DFT results

When single-layer TiOI2 with the NbOI2-type structure (uniform ferroelectric switching at fixed lattice constants, s = path length over every atom) is calculated with r²SCAN+rVV10 (remark: not checked against measurements), the ΔE at s = 0.07 Å is 6.5 meV per 8-atom cell, the ΔE at s = 0.14 Å is 40.1 meV per 8-atom cell, the ΔE at s = 0.23 Å is 96.6 meV per 8-atom cell, the ΔE at s = 0.37 Å is 16.2 meV per 8-atom cell and the ΔE at s = 0.46 Å is 4.1 meV per 8-atom cell.